DFT results

According to optB86b-vdW, NiCr2O4 (Fd-3m) has an energy of formation of -1.7 eV per atom. As measured, NiCr2O4 (Fd-3m) has a formation enthalpy of -1375.7 kJ/mol (cubic, 298 K).
At the PBE+U level, Ag2VI3O11 (Pbca) shows an energy of formation of -0.9 eV per atom.